With r²SCAN, we obtain for RhCuTeSe₃ (space group P2₁, #4) an atomic volume of 20.1 Å³/atom.

Calculations on thallium(I) oxalate (Tl₂C₂O₄) (space group P2₁/c, #14) with r2SCAN+rVV10 yield a total magnetic moment per atom of 0.00 Bohr magnetons per atom.